First-principles data

Calculations on VNb$_4$Ta (P4/mmm, no. 123) with r²SCAN yield a mean atomic volume of 17 A^3/atom. Calculations on IrLaBa$_2$O$_6$ (R$\bar{3}$, no. 148) with r²SCAN yield a Curie temperature of 221 K, a mean-field estimate of the ordering temperature of 281 K, a Curie-Weiss temperature θ$_{CW}$ of 281 K and a magnon energy bandwidth of 99 meV. Calculations on AuMgSr (Pnma, no. 62) with r²SCAN yield a K$_0$ of 44 GPa. With r2SCAN+rVV10 shifted to the HSE06 gap, we obtain for C13H12FNO4 (P-1) a static refractive index n(0) of 1.77, an ion-clamped dielectric constant of 3.12, a n(589 nm) of 1.84, a Δn(λ → ∞) of 0.516, a birefringence at a wavelength of 589 nm of 0.638 and a V$_d$ of 13.